DFT results

compound & symmetry & theory & volume [A^3/atom] \\
\hline
MgAg6Zn8 & R-3 & r2SCAN & 17 \\